triclinic CaMg₃P₂N₆ (space group P1) / LDA / m_e* 0.47 m_e
orthorhombic In₂AlBAs₄ (space group Amm2) / TASK (remark: doubtful: the gap is so narrow that the bands may be inverted) / m_e* 0.05 m_e
SrCu2Te2 (space group I4/mmm) / PBEsol (remark: doubtful: the gap is so narrow that the bands may be inverted) / m_e* 0.21 m_e
rhombohedral BeCd₃STe₃ (space group R3m) / HSE06 / m_e* 0.16 m_e
CaS2 (space group I4/mcm) / LDA / m_e* 0.58 m_e
rhombohedral CaB₂SiO₆ (space group R3̄) / PBEsol / m_e* 1.78 m_e
rhombohedral SrCP₂ (space group R3̄m) / r2SCAN / m_e* 0.31 m_e
Ca2PtSe (space group P4/mmm) / r2SCAN (remark: doubtful: two programs disagree under PBEsol) / m_e* 0.18 m_e
monoclinic SrMgTi₂SnO₈ (space group Cm) / r2SCAN (remark: doubtful) / m_e* 2.23 m_e
Be3Cd5S8 (space group R3m) / MS-B86bl / m_e* 0.23 m_e
MgZn2S2Se (space group Imm2) / GLLB-SC / m_e* 0.21 m_e
hexagonal ZrSiC₂ (space group P6₃mc) / r2SCAN+rVV10 / m_e* 0.25 m_e